Calculated properties

## a P vacancy near the interface of pseudomorphic In0.5Ga0.5As on InP(001), 5.2 Å into the InP from interface 1, at a site bonded to 4 In
HSE06 results
remark: one site in one model; one charge is only metastable; this method missed its lab check; includes rebonding
mass-weighted displacement ΔQ between the charge states (+1/-1): 17.5 amu^½ Å

## argutite (GeO₂), Ru(Ge) defect, spin-polarized, total moment 3 μB at charge state +1 and 2 μB at charge state 0
r2SCAN results
mass-weighted displacement ΔQ between the charge states (+1/0): 0.91 amu^½ Å
largest displacement of an atom between the charge states (+1/0): 0.04 Å